Computed values

CsCu3S2 [P-3m1, #164] was studied in HSE06, where its calculated smallest valence-to-conduction band separation at the same k-point equals 2.86 eV.
Within r2SCAN+rVV10, CdP2O6 [C2/c] is found to have a calculated smallest valence-to-conduction band separation at the same k-point of 4.83 eV.
Within HSE06, RbGaO2 [R-3m, #166] is found to have a calculated smallest valence-to-conduction band separation at the same k-point of 4.74 eV.
Within HSE06, AlSbO4 [Cmmm] is found to have a calculated smallest valence-to-conduction band separation at the same k-point of 3.82 eV.